- SrSb2 (P21/m), (010) surface, 8.7 Å film: DFT-HSE06 mean density of states in a window of roughly ±0.2 eV centred on E_F 0.199 states/eV per atom
- MnFeAs (F-43m, #216), (110)-oriented surface, thickness t = 5.7 Å: PBEsol+SOC (remark: doubtful) mean density of states in a window of roughly ±0.2 eV centred on E_F 0.903 states/eV per atom, max. atomic spin moment m_s 2.857 μ_B, max. abs. orbital moment on a single atom 0.044 μ_B